r²SCAN gives Ru2CuSn (P3) a crystallographic density D_x of 10.73 g/cm3, a formation energy with respect to competing phases of 91 meV per atom, a cohesive energy E_c of 4.91 eV atom⁻¹ and a density of states at the Fermi level of 0.44 per eV per atom.
r²SCAN predicts that the (001) orthorhombic perovskite NaSbO3 surface has a γ_surf of 1.39 J/m2.